Computed values

At the r2SCAN level, the (31-2) surface of TiV5 [C2/m] shows a work function of 3.70 eV.

At the r2SCAN level, tetragonal AlCoFe6 [P4/mmm, #123] shows a density of 7.37 g/cm³, an energy above competing phases of 23 meV/atom, a cohesive energy of 4.68 eV/atom and a states at Fermi level of 0.39 per eV per atom.

According to PBEsol, from the Fermi surface, tetragonal AlIn4Ti5 [P4/mmm, #123] has a mean plasma frequency of 3.80 eV.

At the derived from the RPA on the spins' coupling (on r2SCAN+U's orbitals) level, monoclinic manganese(III) arsenate [P21/c, #14] (remark: too small to rank the orders) shows an absolute difference in energy between parallel spins and the best other order by the RPA of 2 meV per magnetic atom.

At the HSE06 level, orthorhombic Pa2CeO7 [Immm, #71] shows an energy of formation of -3.49 eV per atom.

At the r2SCAN level, rhombohedral AlFe8Sc3 [R3m, #160] shows a volume of 14.2 Å³ per atom.

At the the RPA on formation and cohesion (on r2SCAN's orbitals) level, trigonal ZnTc2Zr3 [P-3m1, #164] (remark: from hcp Zr) shows a formation energy by the RPA of -0.38 eV per atom.

At the r2SCAN level, orthorhombic MnLiH3 [Pmmn, #59] shows a volume of 7.1 Å³ per atom.